{"compound": "MgPd7As2Te2", "space_group": "I4/mmm, no. 139", "system": "substitutional Se on the Te site, 1 out of 4", "method": "optB88-vdW", "electronic density of states near the Fermi level (within about 0.4 eV) [states/eV per atom]": 0.418}
{"compound": "WMoS2Te2", "space_group": "P21/m", "system": "I substituting for S (next to 3 W), 1 in 8", "method": "r2SCAN+rVV10", "electronic density of states near the Fermi level (within about 0.4 eV) [states/eV per atom]": 0.341}
{"compound": "Ta7Mo", "space_group": "C2/m, no. 12", "system": "substitutional Hf on the Ta site (next to 8 Ta), 1 out of 28", "method": "HSE06 hybrid DFT", "electronic density of states near the Fermi level (within about 0.4 eV) [states/eV per atom]": 0.948}
{"compound": "TaNiSi", "space_group": "R-3m", "method": "HSE12", "electronic density of states near the Fermi level (within about 0.4 eV) [states/eV per atom]": 0.333}